formula & space group & case & theory & remark & result \\
\hline
monoclinic RhPtCu$_{2}$ & #8 & Pt-site Au (AuPt), 1 of 9 replaced & DFT-PBEsol & - & density of states N(E) averaged over approximately E$_{F}$ ± 0.4 eV 0.966 states/eV per atom \\
monoclinic GaAl$_{3}$N$_{4}$ & #9 & N-site O (ON) (site 4 of 4), 1 of 16 replaced & DFT (r2SCAN) & - & a 10.82 Å; unit-cell parameter b 6.226 Å; c 5.390 Å; mean distance between the dopant and its 4 nearest neighbours 1.975 Å; lattice volume change on a per-atom basis 0.498 % \\
fergusonite lutetium niobate & - & O-site P (PO) (4-fold site), x_P = 3.12% & AM05 & doubtful & theoretical max. energy gap near E$_{F}$ 1.325 eV \\
orthorhombic germanium monosulfide & - & Ge-site Sb (SbGe), 1 of 16 replaced & DFT (LDA) & doubtful: it includes the strain energy of another functional's geometry & substitutional energy 0.61 eV \\